Computed values

MnHf3Se7 [C2/m, #12] was studied in HSE06 hybrid DFT, where its calculated lowest direct bandgap equals 1.22 eV.
SrPtO3 [Pnma, #62] was studied in a learned potential, on slabs that it relaxed and DFT didn't, where its Wulff-averaged surface energy from slabs optimized by a machine learning interatomic potential without DFT relaxation equals 0.91 J/m2, its area fraction of the dominant facet family in the Wulff shape (MLIP-relaxed slabs, no DFT relaxation) equals 59 %, its Wulff shape flatness (MLIP-relaxed slabs, no DFT relaxation) equals 1.16, its equilibrium morphology elongation (slabs optimised with an ML potential, not with DFT) equals 2.85 and its Wulff particle sphericity Ψ (surface slabs relaxed by a machine-learning force field, not DFT) equals 0.80.
Cd2Zn2(SH)S3Br [P21/m] was studied in r²SCAN+rVV10, where its enthalpy of formation equals -0.8 eV atom⁻¹.
Within r²SCAN+rVV10, SrO2 [I4/mmm] is found to have a bulk elastic modulus of 92 GPa.
CeMn7Pt24 [Pm-3m, #221] was studied in r2SCAN meta-GGA, where its ρ equals 17.62 g/cc, its energy relative to the most stable decomposition products equals 23 meV/atom, its cohesive energy (E_coh) equals 5.65 eV atom⁻¹ and its DOS(EF) equals 0.77 per eV per atom.
CsSc4O2N3 [P63/mmc, #194] was studied in r²SCAN+rVV10, where its magnetic moment per atom equals 0.0 μB per atom.
The (10-10) facet of Zr2PbC MAX phase was studied in r2SCAN meta-GGA, where its γ_surf equals 1.5 J/m2.
Lu6V36C35 [C2/m, #12] was studied in r2SCAN meta-GGA, where its modulus of rigidity (G) equals 161 GPa and its Young's modulus E equals 387 GPa.
Within r²SCAN+D4, Hf2TiTe2 [I4/mmm, #139] is found to have a modulus of rigidity (G) of 32 GPa and a Young's modulus E of 78 GPa.
Within r2SCAN meta-GGA, Ti29O14N21 [R-3] is found to have an enthalpy of formation of -2.4 eV atom⁻¹.
Within r²SCAN+rVV10, Hf2CO2 [P-3m1, #164] is found to have a magnetic moment per atom of 0.0 μB per atom.
La2Nb3C5 [Pmmn, #59] was studied in r2SCAN meta-GGA, where its ρ equals 6.70 g/cc, its energy relative to the most stable decomposition products equals 66 meV/atom, its cohesive energy (E_coh) equals 6.97 eV atom⁻¹ and its DOS(EF) equals 0.27 per eV per atom.
Within r2SCAN meta-GGA, the (102) surface of Cs2PdAuI5 [P4/mmm] is found to have a γ_surf of 0.1 J/m2.
The (112) facet of Cs3Zn3As2P [Cmcm, #63] was studied in r2SCAN meta-GGA, where its γ_surf equals 0.3 J/m2.
Within r2SCAN meta-GGA, the point defect V(O)⁰ in PtRhO4 [P2/m, #10] is found to have a ΔM_tot per vacancy of -0.18 Bohr magnetons.
Within r2SCAN meta-GGA, KScZrTaN4 [R3m, #160] is found to have a bulk elastic modulus of 166 GPa.
Within r2SCAN meta-GGA, Zr2FeSi2 [C2/m] is found to have an enthalpy of formation of -0.8 eV atom⁻¹.
CaO [P63/mmc, #194] was studied in HSE06 hybrid DFT, where its calculated band gap equals 5.4 eV. In experiments on CaO (NaCl type, Fm-3m), the band gap is 7.0 eV (approximate value).
Ba3MgTiWO9 [P63mc] was studied in r2SCAN meta-GGA, where its volume per atom equals 14 Å³ per atom.
Within r2SCAN meta-GGA, the (110) facet of Ca15Ti15Ru2O48 [P1, #1] is found to have a γ_surf of 1.3 J/m2.
Within r2SCAN meta-GGA, Zr4NbSi4 [Pnma, #62] is found to have a magnetic moment per atom of 0.0 μB per atom.
The point defect V(Zr)⁰ in Zr7AgGa2 [P4/mmm, #123] was studied in DFT (PBEsol), where its ΔM_tot per vacancy equals 0.00 Bohr magnetons.
The (110) facet of LuRh2Pb [Fm-3m, #225] was studied in DFT (PBEsol), where its γ_surf equals 1.1 J/m2.
NaBiTi2O6 [Pmc21, #26] was studied in r²SCAN+U, where its calculated band gap equals 2.8 eV. In experiments on Na0.5Bi0.5TiO3 (alloy, R3c), the optical gap is 3.03 eV (ceramic, direct-gap Tauc plot, UV-visible Tauc plot).